According to rigid-ion Morse (force field), orthorhombic zinc metatitanate (Pna2_1) ((001) in-plane biaxial strain of +1.5%) (remark: doubtful; without LO-TO splitting) has a highest phonon wavenumber at q = 0 (without LO–TO splitting) of 799 1/cm.

At the DFT-LDA level, orthorhombic GeSi2 (Imma) (external pressure of 6 GPa) (remark: without LO-TO splitting) shows a highest phonon wavenumber at q = 0 (without LO–TO splitting) of 539 1/cm.